Computed values

We ran RPBE on r²SCAN+rVV10 geometries on single Zr atom on suspended h-BN monolayer with a tetravacancy centred on one N whose 6 edge atoms are each terminated by one H (remark: not checked against measurements; assumes that the spin changes freely) and found that its penetration barrier through the sheet from the landing site is 1.13 eV.